Q: What does DFT-LDA give for LiYPdPb (F-43m)?
A: The calculated Eg^dir is 0.913 eV.

Task: estimate the MS-PBEl result for Mg2CdZn2Se5 (I-4m2).
Answer: CBM effective mass 0.15 mₑ

Q: What does PET-MAD-S 1.6 (machine-learned potential) give for RbRhTe2 (P-3m1)?
A: The cell volume per atom is 29.5 Å3/atom.

Q: What does AM05 give for Li2YAlSeS3 (Pm)?
A: The cell volume per atom is 18.6 Å3/atom.

Q: What does r²SCAN+D3(BJ) give for elemental chlorine (Cl) (Cmce) (2 GPa)?
A: The lowest ω_opt(Γ) (< 0 if imaginary) is 58.48 cm⁻¹.

Task: estimate the PET-OMat-S (machine-learned potential) result for HfTaCu (P4/mmm).
Answer: enthalpy of formation 0.00 eV per atom

Task: estimate the GGA-PBEsol result for In2GaP3 (I-4m2) (2 GPa).
Answer: cell volume per atom 22.9 Å3/atom

Task: estimate the DFT-LDA result for cadmium metastannate (CdSnO3) (R3c) (remark: doubtful: it includes the strain energy of another functional's geometry).
Answer: enthalpy of formation -1.72 eV per atom

Q: What does GGA-PBEsol give for HfIrPtAu (Pmmm)?
A: The bulk modulus is 247 GPa.

Task: estimate the PET-OMat-S (machine-learned potential) result for ZnPd2Al4 (Cmmm).
Answer: bulk modulus 112 GPa

Q: What does PBE0 give for SrRuZnH6 (R3m) (with the lattice vectors of SrRuCdH6)?
A: The lowest ω_opt(Γ) (< 0 if imaginary) is -62.90 cm⁻¹.

Task: estimate the HISS result for EuAgSn3 (I4mm).
Answer: lowest ω_opt(Γ) (< 0 if imaginary) 39.93 cm⁻¹

Q: What does GGA-PBEsol give for cobalt disilicide (CoSi2) (I4/mcm) (4.5 GPa)?
A: The density of electronic states g(E) within roughly 0.2 eV on either side of the Fermi level is 0.334 states/eV per atom.

Task: estimate the HSE result for AgSnSb (P3m1).
Answer: calculated VBM–CBM gap 0.00 eV

Q: What does r²SCAN give for V4SnN2Se (P-6m2) (remark: doubtful)?
A: The calculated VBM–CBM gap is 0.00 eV.

Q: What does r²SCAN give for Be2TeO (P-4m2)?
A: The cell volume per atom is 13.6 Å3/atom.